Formula & Space group & Case & Method & Remark & Result & experiment \\
\hline
Ni$_{3}$Si$_{2}$ & #164 & - & r2SCAN meta-GGA & - & ρ$_{calc}$ 6.55 g/cm3; energy of cohesion 5.03 eV atom⁻¹; DOS(E$_{F}$) 0.599 per eV per atom & Ni3Si2 (Cmc21): density = 6.72 g/cm³ (X-ray) \\
KFePtO$_{4}$ & #11 & - & r²SCAN+U & - & ρ$_{calc}$ 5.78 g/cm3; formation energy with respect to competing phases -16 meV/atom & - \\
In$_{2}$Ga$_{4}$O$_{9}$ & #193 & temperature: 300 & r2SCAN meta-GGA & - & lattice thermal conductivity along the c axis at room temperature (BTE, r2SCAN) 10.65 W/m-K & - \\
BeSiP$_{2}$ & #29 & temperature: 300 & r2SCAN meta-GGA & - & lattice thermal conductivity along the c axis at room temperature (BTE, r2SCAN) 82.02 W/m-K & - \\
MgRu & #123 & - & r2SCAN meta-GGA & the magnetic order is undecided & largest site-resolved magnetic moment 1.38 Bohr magnetons; magnetic polarization J 0.00 T; magnitude of the spin polarisation of the Fermi-level density of states 0.00 %; E(lowest non-FM order) − E(FM) -3 meV per magnetic atom & - \\
Cr2GaB & P63/mmc & - & DFT (PBEsol) & - & ρ$_{calc}$ 6.90 g/cm3; formation energy with respect to competing phases 241 meV/atom; DOS(E$_{F}$) 0.97 per eV per atom & - \\
Cu$_{2}$CdSiS$_{4}$ & #31 & - & Boltzmann equation in r²SCAN & - & proportion of κ$_{L}$ due to wave-like phonon tunnelling at room temperature (Boltzmann equation, r2SCAN) 3.47 %; lattice thermal conductivity anisotropy ratio κ$_{max}$/κ$_{min}$ at room temperature (BTE, r2SCAN) 1.32; lowest principal lattice thermal conductivity at room temperature from the phonon Boltzmann equation with r2SCAN force constants 3.22 W/m-K; average relative linewidth ⟨Γ/ω⟩ at room temperature from the r2SCAN phonon Boltzmann equation 2.98 %; orientationally averaged κ$_{lat}$ at room temperature from r2SCAN 3.9 W/m-K & - \\
BeThO3 & Pm-3m & - & r2SCAN meta-GGA & - & volume 9.7 Å3/atom & - \\
Y2MgAu6 & I4/mmm & - & r2SCAN meta-GGA & - & computed E$_{g}$ 0.00 eV & - \\
ordered Cd$_{0.25}$Zn$_{0.75}$Te & #121 & carriers: electrons & full matrix elements in PBEsol, on HSE06's bands & - & μ$_{n}$ computed using full matrix elements 1300 cm2/V·s & - \\
Cu$_{2}$HgGeSeS$_{3}$ & #8 & - & r²SCAN+rVV10 & - & computed E$_{g}$ 0.22 eV & - \\
Sn2SbAs3 & P-3m1 & start: r²SCAN & G0W0@r²SCAN & - & excited-electron lifetime at 2 eV from one-shot GW 11.3 fs; G₀W₀ IMFP for 2 eV electrons 14.3 nm; G0W0 hole lifetime at 2 eV 10.2 fs; inelastic scattering length of holes at 2 eV in the G0W0 approximation 10.4 nm; G₀W₀ IMFP for 5 eV electrons 2.9 nm & - \\